Simulation summary

formula	case	functional	remark	separation of the manganese atom from its closest neighbor [Å]
interstitial Mn in organosilicate glass (SiCOH) with a CH3/Si ratio of 2/3	charge +2, mean over cells' lowest sites	r2SCAN	this method missed its lab check; the glass is a bond-switching model	2.12